Crystal; Case; Theory; Remark; C_Q (e²qQ/h) of ⁷¹Ga [MHz]
amorphous InGaZnO4 of low density (5.53 g/cm³); "Ga atom (bonded to 4 O; 3.62 Å from the defect) at interstitial H (charge -1; as H on metal; nearest metals Zn at 1.6 Å, Zn at 1.7 Å, In at 3.2 Å, In at 3.4 Å and Zn at 3.4 Å)"; HSE06 on r2SCAN geometries; "such values missed their lab check; a learned potential made the glass; usually not the lowest form at this charge"; 21.3